Computed values

CH2CCHC* + O* -> CHCCHC* + OH* on Ru (0001) | harmonic transition-state theory on rev-vdW-DF2 (remark: this method missed its lab check on barriers) | log10 of the forward rate constant in s⁻¹ (200 °C, per site at unit coverages) -1.7 | log10 of the forward rate constant in s⁻¹ (300 °C, per site at unit coverages) 0.9 | log10 of the forward rate constant in s⁻¹ (400 °C, per site at unit coverages) 2.8 | log10 of the backward rate constant in s⁻¹ (300 °C, per site at unit coverages) 4.1
H-transfer step from adsorbed BH2N(CH3)2 to the Mo(111) surface, BH2N(CH3)2* → BHN(CH3)2* + H* | harmonic transition-state theory on r2SCAN+rVV10//rev-vdW-DF2 (remark: the same calculation in rev-vdW-DF2 missed its lab check on barriers) | log10 of the forward rate constant in s⁻¹ (200 °C) 12.1 | log10 of the forward rate constant in s⁻¹ (300 °C) 12.3 | log10 of the forward rate constant in s⁻¹ (400 °C) 12.5 | log10 of the backward rate constant in s⁻¹ (300 °C, per site at unit coverages) 8.3 | log10 of the reaction probability per collision from the gas (300 °C) 0.0
CH2CHCH* + O* -> CH2CHC* + OH* on Rh (111) | harmonic transition-state theory on optB88-vdW//rev-vdW-DF2 (remark: the same calculation in rev-vdW-DF2 missed its lab check on barriers) | log10 of the forward rate constant in s⁻¹ (200 °C, per site at unit coverages) 0.5 | log10 of the forward rate constant in s⁻¹ (300 °C, per site at unit coverages) 2.7 | log10 of the forward rate constant in s⁻¹ (400 °C, per site at unit coverages) 4.3 | log10 of the backward rate constant in s⁻¹ (300 °C, per site at unit coverages) 3.3
the reaction C2H4* → CH2CH* + H* on Ru/Si-terminated CsCl-type RuSi(110) | harmonic transition-state theory on rev-vdW-DF2 (remark: this method missed its lab check on barriers) | log10 of the forward rate constant in s⁻¹ (200 °C) 4.5 | log10 of the forward rate constant in s⁻¹ (300 °C) 5.9 | log10 of the forward rate constant in s⁻¹ (400 °C) 6.9 | log10 of the backward rate constant in s⁻¹ (300 °C, per site at unit coverages) 7.6 | log10 of the reaction probability per collision from the gas (300 °C) -2.5
the reaction CCNH2* → CCNH* + H* on Ni/Si-terminated NiSi(111) | harmonic transition-state theory on optB88-vdW//rev-vdW-DF2 (remark: the same calculation in rev-vdW-DF2 missed its lab check on barriers) | log10 of the forward rate constant in s⁻¹ (200 °C) 3.5 | log10 of the forward rate constant in s⁻¹ (300 °C) 5.1 | log10 of the forward rate constant in s⁻¹ (400 °C) 6.3 | log10 of the backward rate constant in s⁻¹ (300 °C, per site at unit coverages) 0.6
formation of SiH3SiH2* and HF* from Si2H6* and F* on the Si-terminated (011) facet of IrSi (unit cell with b < a < c) | harmonic transition-state theory on r2SCAN+rVV10//rev-vdW-DF2 (remark: the same calculation in rev-vdW-DF2 missed its lab check on barriers; the path may rise further; only an estimate, as no saddle converged) | log10 of the forward rate constant in s⁻¹ (200 °C, per site at unit coverages) 8.6 | log10 of the forward rate constant in s⁻¹ (300 °C, per site at unit coverages) 9.2 | log10 of the forward rate constant in s⁻¹ (400 °C, per site at unit coverages) 9.6
the reaction NbH2Cp2* → NbH2(Cp)* + (Cp)* on Si-terminated NbSi2(10-12) | harmonic transition-state theory on optB88-vdW//rev-vdW-DF2 (remark: the same calculation in rev-vdW-DF2 missed its lab check on barriers; a much lower path may exist; the saddle is mainly another motion than the bond's breaking) | log10 of the forward rate constant in s⁻¹ (200 °C) -6.6 | log10 of the forward rate constant in s⁻¹ (300 °C) -3.2 | log10 of the forward rate constant in s⁻¹ (400 °C) -0.8
dissociation of SiCl3N(C(CH3)(NCH3))(CH3)* into Me-amd* and SiCl3* on Si-terminated CoSi2(111), Me-amd: N,N'-dimethylacetamidinate | harmonic transition-state theory on rev-vdW-DF2 (remark: this method missed its lab check on barriers; a lower, chelated state may have been missed; only an estimate, as no saddle converged) | log10 of the forward rate constant in s⁻¹ (200 °C) 6.2 | log10 of the forward rate constant in s⁻¹ (300 °C) 7.8 | log10 of the forward rate constant in s⁻¹ (400 °C) 8.9
reaction Ir(MeCp)(chd)* + O* → Ir(chd)* + cyclo[C(CH3)(O)CHCHCHCH]* on Ir(111), chd: 1,3-cyclohexadiene | harmonic transition-state theory on RPBE//rev-vdW-DF2 (remark: the path may rise further; only an estimate, as no saddle converged) | log10 of the forward rate constant in s⁻¹ (200 °C, per site at unit coverages) 3.2 | log10 of the forward rate constant in s⁻¹ (300 °C, per site at unit coverages) 4.8 | log10 of the forward rate constant in s⁻¹ (400 °C, per site at unit coverages) 6.0 | log10 of the backward rate constant in s⁻¹ (300 °C, per site at unit coverages) -11.7
RhCl(CO)2(ad) + SiCl3(ad) → Rh(CO)2(ad) + SiCl4(ad) on RhSi(011) (MnP prototype, Si termination, b < a < c) | harmonic transition-state theory on rev-vdW-DF2 (remark: this method missed its lab check on barriers; the path may rise further; only an estimate, as no saddle converged) | log10 of the forward rate constant in s⁻¹ (200 °C, per site at unit coverages) 6.0 | log10 of the forward rate constant in s⁻¹ (300 °C, per site at unit coverages) 7.5 | log10 of the forward rate constant in s⁻¹ (400 °C, per site at unit coverages) 8.6 | log10 of the backward rate constant in s⁻¹ (300 °C, per site at unit coverages) 13.1
H-transfer step from adsorbed CoH(PF3) to the Co(0001) surface, CoH(PF3)* → Co(PF3)* + H* | harmonic transition-state theory on RPBE//rev-vdW-DF2 (remark: a ligand is bound by another atom than usual) | log10 of the forward rate constant in s⁻¹ (200 °C) 12.4 | log10 of the forward rate constant in s⁻¹ (300 °C) 12.5 | log10 of the forward rate constant in s⁻¹ (400 °C) 12.7
the reaction Cu(acac)2* + O* → Cu(CH3C(O)CHC(CH2)O)(acac)* + OH* on Cu(111), acac: acetylacetonate | harmonic transition-state theory on optB88-vdW//rev-vdW-DF2 (remark: the same calculation in rev-vdW-DF2 missed its lab check on barriers; the barrier may be too low, as DFT didn't follow the whole path; a lower minimum lies just before the saddle) | log10 of the forward rate constant in s⁻¹ (200 °C, per site at unit coverages) 8.5 | log10 of the forward rate constant in s⁻¹ (300 °C, per site at unit coverages) 9.1 | log10 of the forward rate constant in s⁻¹ (400 °C, per site at unit coverages) 9.5
CH3CCH2* + O* -> CH3CCH* + OH* on W (110) | harmonic transition-state theory on RPBE//rev-vdW-DF2 (remark: a lower path, on which other bonds change too, may exist) | log10 of the forward rate constant in s⁻¹ (200 °C, per site at unit coverages) 0.1 | log10 of the forward rate constant in s⁻¹ (300 °C, per site at unit coverages) 2.4 | log10 of the forward rate constant in s⁻¹ (400 °C, per site at unit coverages) 4.0 | log10 of the backward rate constant in s⁻¹ (300 °C, per site at unit coverages) 1.2
loss of one H atom from adsorbed CH3C(CH2)NH2 to the surface, forming CH3C(CH2)NH* and H*, on Si-terminated NiSi2(111) | harmonic transition-state theory on rev-vdW-DF2 (remark: this method missed its lab check on barriers) | log10 of the forward rate constant in s⁻¹ (200 °C) 7.5 | log10 of the forward rate constant in s⁻¹ (300 °C) 8.3 | log10 of the forward rate constant in s⁻¹ (400 °C) 8.9 | log10 of the backward rate constant in s⁻¹ (300 °C, per site at unit coverages) 5.3 | log10 of the reaction probability per collision from the gas (300 °C) -0.1
SiBr3CH3* → SiBr3* + CH3* on the Si-terminated (10-11) surface of hexagonal MoSi2 | harmonic transition-state theory on optB88-vdW//rev-vdW-DF2 (remark: the same calculation in rev-vdW-DF2 missed its lab check on barriers) | log10 of the forward rate constant in s⁻¹ (200 °C) -6.2 | log10 of the forward rate constant in s⁻¹ (300 °C) -2.9 | log10 of the forward rate constant in s⁻¹ (400 °C) -0.5 | log10 of the reaction probability per collision from the gas (300 °C) -14.3
the reaction Ir(CH2CHCH2)* → Ir(CH2CHCH)* + H* on Al/Ir-terminated IrAl(110) | harmonic transition-state theory on rev-vdW-DF2 (remark: this method missed its lab check on barriers) | log10 of the forward rate constant in s⁻¹ (200 °C) 6.0 | log10 of the forward rate constant in s⁻¹ (300 °C) 7.1 | log10 of the forward rate constant in s⁻¹ (400 °C) 7.9 | log10 of the backward rate constant in s⁻¹ (300 °C, per site at unit coverages) 5.2
the reaction Al(C2H5)(acac)* → Al(C2H5)* + acac* on Al/Co-terminated CoAl(110), acac: acetylacetonate | harmonic transition-state theory on RPBE//rev-vdW-DF2 (remark: the program warned about an electronic state; the saddle has no imaginary mode on a rigid slab; DFT didn't follow the whole path) | log10 of the forward rate constant in s⁻¹ (200 °C) 4.3 | log10 of the forward rate constant in s⁻¹ (300 °C) 5.9 | log10 of the forward rate constant in s⁻¹ (400 °C) 7.1
the reaction Al(CH3)2Br* → Al(CH3)2* + Br* on Al/Sc-terminated Al3Sc(111) | harmonic transition-state theory on optB88-vdW//rev-vdW-DF2 (remark: the same calculation in rev-vdW-DF2 missed its lab check on barriers; the saddle is mainly another motion than the bond's breaking) | log10 of the forward rate constant in s⁻¹ (200 °C) 10.5 | log10 of the forward rate constant in s⁻¹ (300 °C) 10.8 | log10 of the forward rate constant in s⁻¹ (400 °C) 11.1 | log10 of the backward rate constant in s⁻¹ (300 °C, per site at unit coverages) 9.0 | log10 of the reaction probability per collision from the gas (300 °C) 0.0
dissociation of adsorbed NH2N into adsorbed NH2 and N on Mo/N-terminated β-Mo2N(001) | harmonic transition-state theory on optB88-vdW//rev-vdW-DF2 (remark: the same calculation in rev-vdW-DF2 missed its lab check on barriers) | log10 of the forward rate constant in s⁻¹ (200 °C) 11.6 | log10 of the forward rate constant in s⁻¹ (300 °C) 11.9 | log10 of the forward rate constant in s⁻¹ (400 °C) 12.2 | log10 of the backward rate constant in s⁻¹ (300 °C, per site at unit coverages) -4.9
reaction Co(iPr-amd)* → Co(CH3CH(CH2)NC(CH3)NCH(CH3)CH3)* + H* on Co/Si-terminated CoSi(100), iPr-amd: N,N'-diisopropylacetamidinate | harmonic transition-state theory on rev-vdW-DF2 (remark: this method missed its lab check on barriers) | log10 of the forward rate constant in s⁻¹ (200 °C) 4.5 | log10 of the forward rate constant in s⁻¹ (300 °C) 6.1 | log10 of the forward rate constant in s⁻¹ (400 °C) 7.2 | log10 of the backward rate constant in s⁻¹ (300 °C, per site at unit coverages) 5.4
reaction Si3H8* + I* → SiH3SiH2SiH2* + HI* on Si-terminated ZrSi2(021) (axes c < a < b) | harmonic transition-state theory on r2SCAN+rVV10//rev-vdW-DF2 (remark: the same calculation in rev-vdW-DF2 missed its lab check on barriers; a pose with a barely broken bond is lower; the barrier may be too low, as DFT didn't follow the whole path) | log10 of the forward rate constant in s⁻¹ (200 °C, per site at unit coverages) -3.4 | log10 of the forward rate constant in s⁻¹ (300 °C, per site at unit coverages) -0.6 | log10 of the forward rate constant in s⁻¹ (400 °C, per site at unit coverages) 1.3
surface reaction RhF3_ads → RhF2_ads + F_ads on RhAl(110), Al/Rh termination | harmonic transition-state theory on rev-vdW-DF2 (remark: this method missed its lab check on barriers) | log10 of the forward rate constant in s⁻¹ (200 °C) 7.5 | log10 of the forward rate constant in s⁻¹ (300 °C) 8.4 | log10 of the forward rate constant in s⁻¹ (400 °C) 9.1 | log10 of the backward rate constant in s⁻¹ (300 °C, per site at unit coverages) -0.1
reaction SiH3Cl* → SiH3* + Cl* on Si-terminated C54-TiSi2(111) precovered with 10.3 Cl per nm², lateral cell area: 1.36 nm² | harmonic transition-state theory on RPBE//rev-vdW-DF2 (remark: the surface itself rearranges; the layer rearranges into a lower form than its reference; the layer has a lower arrangement that the search missed; the barrier may be too high, as the path starts above the reactants' lowest state; counts from the reactant's rearranged layer; the top may be too high, as its layer is in a higher form than the reactant's; may include a further rebuilding of the surface; the reactant is unbound in this method, so this means little) | log10 of the forward rate constant in s⁻¹ (200 °C) -23.6 | log10 of the forward rate constant in s⁻¹ (300 °C) -17.7 | log10 of the forward rate constant in s⁻¹ (400 °C) -13.5
reaction Ti(N(CH3)2)2* + H* → Ti(N(CH3)2)* + HN(CH3)2* on Si/Ti-terminated Ti5Si3(0001) | harmonic transition-state theory on optB88-vdW//rev-vdW-DF2 (remark: the same calculation in rev-vdW-DF2 missed its lab check on barriers; the program warned about an electronic state; the saddle is only one stage's, and another may be higher; DFT didn't follow the whole path) | log10 of the forward rate constant in s⁻¹ (200 °C, per site at unit coverages) -9.5 | log10 of the forward rate constant in s⁻¹ (300 °C, per site at unit coverages) -5.4 | log10 of the forward rate constant in s⁻¹ (400 °C, per site at unit coverages) -2.5 | log10 of the backward rate constant in s⁻¹ (300 °C, per site at unit coverages) 9.8
surface reaction CHC_ads → C2_ads + H_ads on NiAl(110), Al/Ni termination | harmonic transition-state theory on optB88-vdW//rev-vdW-DF2 (remark: the same calculation in rev-vdW-DF2 missed its lab check on barriers) | log10 of the forward rate constant in s⁻¹ (200 °C) 0.5 | log10 of the forward rate constant in s⁻¹ (300 °C) 2.7 | log10 of the forward rate constant in s⁻¹ (400 °C) 4.3 | log10 of the backward rate constant in s⁻¹ (300 °C, per site at unit coverages) 4.4
H-transfer step from adsorbed CH3C(C)CH2 to the Ni(111) surface, CH3C(C)CH2* → CH3C(C)CH* + H* | harmonic transition-state theory on rev-vdW-DF2 (remark: this method missed its lab check on barriers) | log10 of the forward rate constant in s⁻¹ (200 °C) 9.0 | log10 of the forward rate constant in s⁻¹ (300 °C) 9.7 | log10 of the forward rate constant in s⁻¹ (400 °C) 10.3 | log10 of the backward rate constant in s⁻¹ (300 °C, per site at unit coverages) 8.0
the reaction SiBr3Cl* → SiBr2Cl* + Br* on Si-terminated TaSi2(10-12) | harmonic transition-state theory on RPBE//rev-vdW-DF2 (remark: the reactant is unbound in this method, so this means little) | log10 of the forward rate constant in s⁻¹ (200 °C) 6.5 | log10 of the forward rate constant in s⁻¹ (300 °C) 7.6 | log10 of the forward rate constant in s⁻¹ (400 °C) 8.4
the reaction CH2N* → CH2* + N* on Al-terminated γ-TiAl(110) | harmonic transition-state theory on optB88-vdW//rev-vdW-DF2 (remark: the same calculation in rev-vdW-DF2 missed its lab check on barriers) | log10 of the forward rate constant in s⁻¹ (200 °C) 0.7 | log10 of the forward rate constant in s⁻¹ (300 °C) 2.9 | log10 of the forward rate constant in s⁻¹ (400 °C) 4.4 | log10 of the backward rate constant in s⁻¹ (300 °C, per site at unit coverages) -7.2
reaction Ti(CH3)(NH3)Cp2* → Ti(CH3)(NH2)Cp2* + H* on N/Ti-terminated TiN(100) | harmonic transition-state theory on rev-vdW-DF2 (remark: this method missed its lab check on barriers) | log10 of the forward rate constant in s⁻¹ (200 °C) 7.9 | log10 of the forward rate constant in s⁻¹ (300 °C) 8.7 | log10 of the forward rate constant in s⁻¹ (400 °C) 9.3 | log10 of the backward rate constant in s⁻¹ (300 °C, per site at unit coverages) 5.9
reaction Cu(dmap)2* → Cu(CH3N(CH3)CH2CH(CH2)O)(dmap)* + H* on Al-terminated θ-CuAl2(001), dmap: 1-dimethylamino-2-propoxide | harmonic transition-state theory on r2SCAN+rVV10//rev-vdW-DF2 (remark: the same calculation in rev-vdW-DF2 missed its lab check on barriers) | log10 of the forward rate constant in s⁻¹ (200 °C) -1.4 | log10 of the forward rate constant in s⁻¹ (300 °C) 1.0 | log10 of the forward rate constant in s⁻¹ (400 °C) 2.8 | log10 of the reaction probability per collision from the gas (300 °C) 0.0